compound & space group & functional & volume [Å³/atom] \\
\hline
AgCl5Fr2 & I4mm & r²SCAN+rVV10 & 34 \\